{"compound": "β-trisilicon tetranitride", "system": "vanadium-on-silicon substitution, net spin 0 μB at charge +1 and 1 μB at charge 0", "method": "HISS", "configuration coordinate displacement ΔQ for the +1/0 transition [amu^½ Å]": 0.79, "maximum atomic displacement between charge states +1 and 0 [Å]": 0.07}
{"compound": "Al(CH3CH(CH2)CH3)F2/γ-TiAl(110) (Al termination)", "method": "rev-vdW-DF2", "remark": "this method missed its lab check", "adsorption energy, with more negative values meaning stronger binding [eV]": -2.04, "ΔE_form (ref. Al(s), CH4(g), HF(g), H2(g)) [eV]": -2.16}
{"compound": "otherwise H-covered Si0.75Ge0.25(001)-2×1, strained to the lattice of Si (−1.0%)", "system": "reaction SiHCl3(g) → SiHCl2* + Cl* (dissociative adsorption) at the two atoms of one dimer (bare Si and bare Si), 2.36 nm² cell", "method": "transition-state theory on ωB97M-V//r2SCAN+rVV10", "remark": "r2SCAN+rVV10 missed its lab check on barriers; one random arrangement of the alloy", "log10 k_ads→TS (k in s⁻¹) at 800 °C": 10.8, "log10 k_ads→TS (k in s⁻¹) at 1000 °C": 11.0}
{"compound": "HCOO adsorbed on Rh(211)", "method": "rev-vdW-DF2", "remark": "this method missed its lab check", "reaction energy to form it from the gases H2O, CH4 and H2 [eV]": 0.70}
{"compound": "the reaction CCCHO* + O* → CCCO* + OH* on Ru(10-15)", "method": "r2SCAN+rVV10//rev-vdW-DF2", "remark": "not checked against measurements", "ΔEr (each adsorbed species calculated separately) [eV]": 0.34}
{"compound": "α-quartz silicon(IV) oxide", "space_group": "P3221", "system": "vacancy–hydrogen complex (v_Si–H_i), charge -3, C1 symmetry, atom: the defect's H, with 1 O as neighbours", "method": "DFT-r2SCAN", "remark": "may depend on the cell's size and k-points", "largest eigenvalue of the on-site force-constant matrix (all other atoms held fixed) [eV/Å²]": 17.2, "intermediate principal value of the onsite force-constant tensor Φii (all other atoms clamped) [eV/Å²]": 5.41, "on-site force constant along the softest direction (all other atoms fixed) [eV/Å²]": 3.80, "ΔZPE (H − D, harmonic approximation) [meV]": 77}
{"compound": "calcium difluoride (CaF2)", "space_group": "Fm-3m", "system": "lithium-on-calcium substitution (Li_Ca)", "method": "r2SCAN with HSE06 band edges", "remark": "the carriers may be the host's own; a charge may not be stable; this method missed its lab check", "highest thermodynamically stable charge state [e]": 1}
{"compound": "antipolar o-HfO2 (Pbca) with uncompensated V_O on 1.56% of O sites", "system": "clamped to the polar phase's (111) plane at +2% biaxial strain, in its own lowest orientation, Hf32O63 cell", "method": "DFT (LDA)", "remark": "not checked against measurements", "calculated energy band gap (counting any defect levels) [eV]": 1.46}
{"compound": "Σ59 (3 3 10)[1-10] symmetric tilt grain boundary in bcc Nb", "method": "DFT-r2SCAN", "remark": "not checked against measurements", "work of separation of the perfect crystal along the grain boundary planes [J/m^2]": 5.10}
{"compound": "H-covered Si(001)-2×1", "system": "band of the Si-H stretch of SiH bonded to Ge and two Si (one mode per cell) at the reacting site after the step H* + H* → H2(g) (with one atom from each of two neighbouring top atoms that aren't dimerised (SiH-H and GeH-H); each site atom also has an outer H), 2.4 nm² cell", "method": "DFT-PBEsol", "remark": "not checked against measurements; the product may have lower forms; rough, from few k-points", "per-cell infrared absorption intensity summed over x and y in the surface plane [km/mol]": 18}
{"compound": "nitrogen incorporated in place of oxygen in the amorphous Ga2O3 network", "method": "HSE06 (relaxed in HSE06)", "remark": "a learned potential made the glass; not checked against measurements, and a related check on crystals missed", "standard deviation over sites of the effective correlation energy U [eV]": 0.59}
{"compound": "second transition state in the aqueous cleavage of the Si-Si bond of Si(AsH2)(SiH3)(OH)-SiH3 (a cluster model of silicon with arsenic) by water", "system": "3 further explicit waters, in pure water, direct path with no adduct; at this point: 3 H transfers", "method": "B3LYP-D4/C-PCM", "distance between the central Si and the leaving Si [Å]": 4.104, "imaginary frequency (absolute value) [cm^-1]": 459}
{"compound": "monoclinic HfO2", "space_group": "P21/c", "system": "C on O's site next to F on O's site, charge 0, spin 1/2, on the O site with 4 Hf at a mean 2.20 Å and the O site with 3 Hf at a mean 2.08 Å, about C1 symmetry, nucleus: O with 4 Hf at 2.13 to 2.27 Å, 2.75 Å from the atom with the most spin", "method": "DFT-HSE06", "remark": "this charge is never the stable one", "¹⁷O hyperfine coupling (Axx + Ayy + Azz)/3 [MHz]": -12.9, "¹⁷O axial hyperfine parameter b with A∥ = a + 2b [MHz]": -5.63, "atomic spin population (Voronoi partitioning) [electrons]": 0.036, "s-orbital spin population in the atom's PAW sphere [electrons]": 0.002, "p contribution to the site's PAW-sphere spin magnetisation [electrons]": 0.026}
{"compound": "MoOCl4(ads) → MoOCl3(ads) + Cl(ads) on Mo(110) at a NH precoverage of 5.3 nm⁻²", "system": "1.12 nm² cell", "method": "harmonic transition-state theory on optB88-vdW//rev-vdW-DF2", "remark": "the same calculation in rev-vdW-DF2 missed its lab check on clean surfaces' barriers; the layer rearranges into a higher form than its reference, and a lower one may exist; a pose with a barely broken bond is lower; an adsorbed state may be short-lived; it may split as it lands; no saddle, as the path falls straight to the products; may be too fast, as any rise to the separated fragments isn't counted", "log10(kf/s⁻¹) at 200 °C": 12.1, "log10(kf/s⁻¹) at 300 °C": 12.2, "log10(kf/s⁻¹) at 400 °C": 12.2}
{"compound": "initially bare Cu(100), after adsorbing 3.9 Cl per nm²", "system": "1.01 nm² cell", "method": "r2SCAN+rVV10", "average Bader charge on added Cl atoms coordinated to 4 Cu [e]": -0.56, "d(Cl-Cu), mean for added Cl bonded to 4 Cu [Å]": 2.449}
{"compound": "gaseous AlH2Cl", "system": "name: chlorodihydridoaluminium", "method": "ωB97X-D3(BJ)", "harmonic frequency ω_1 (of 6 modes, lowest first) [cm^-1]": 518, "harmonic frequency ω_2 (of 6 modes, lowest first) [cm^-1]": 535, "harmonic frequency ω_3 (of 6 modes, lowest first) [cm^-1]": 614, "harmonic frequency ω_4 (of 6 modes, lowest first) [cm^-1]": 793, "harmonic frequency ω_5 (of 6 modes, lowest first) [cm^-1]": 1989, "harmonic frequency ω_6 (of 6 modes, lowest first) [cm^-1]": 1999}